* an O vacancy with added 2 H near the interface of amorphous Al2O3 on amorphous SiO2, 0.6 Å into the amorphous Al2O3 from interface 1: hybrid DFT (HSE06) (remark: one site in one model; includes a wider rearrangement of the stack; not checked against measurements) binding energy (positive if bound) relative to 2 separate atoms of interstitial H 3.6 Å into the amorphous SiO2 (Fermi level at mid-gap of amorphous Al2O3) 1.30 eV